{"compound": "Si(100)(2×1) with two H atoms per dimer (one on each Si)", "system": "etch step (*Si)2(*SiH)Si• + HBr(g) → (*Si)2(*SiH)SiBr + H(g) (the dangling bond taking Br from HBr), A_cell = 1.18 nm²", "method": "transition-state theory on RPBE//r2SCAN+rVV10", "remark": "r2SCAN+rVV10 missed its lab check on barriers; semilocal DFT tends to lower or remove radicals' barriers", "log10 of the rate of crossing the barrier in s⁻¹ (from the gas at 1 Torr, per free site, 25 °C)": -4.8, "log10 of the rate of crossing the barrier in s⁻¹ (from the gas at 1 Torr, per free site, 250 °C)": -1.0, "log10 of the rate of crossing the barrier in s⁻¹ (from the gas at 1 Torr, per free site, 600 °C)": 1.3, "log10 of the rate constant of crossing the barrier in s⁻¹ (from the adsorbed state, 25 °C)": 3.3}
{"compound": "(101) surface of α-cristobalite SiO2 with 4.9 Q³ silanols per nm²", "system": "reaction O-H* + POCl3 → O-POCl2* + HCl (first ligand exchange), A_cell = 1.63 nm²", "method": "transition-state theory on HSE06-D3(BJ)//r2SCAN+rVV10 with a ωB97M-V cluster correction", "remark": "r2SCAN+rVV10 missed its lab check on barriers", "log10 of the rate of crossing the barrier in s⁻¹ (from the gas at 1 Torr, per free site, 100 °C)": -12.7, "log10 of the rate of crossing the barrier in s⁻¹ (from the gas at 1 Torr, per free site, 200 °C)": -10.0, "log10 of the rate of crossing the barrier in s⁻¹ (from the gas at 1 Torr, per free site, 300 °C)": -8.3, "log10 of the rate of crossing the barrier in s⁻¹ (from the gas at 1 Torr, per free site, 400 °C)": -7.0, "log10 of the rate constant of crossing the barrier in s⁻¹ (from the adsorbed state, 100 °C)": -10.1, "log10 of the rate constant of crossing the barrier in s⁻¹ (from the adsorbed state, 200 °C)": -5.6}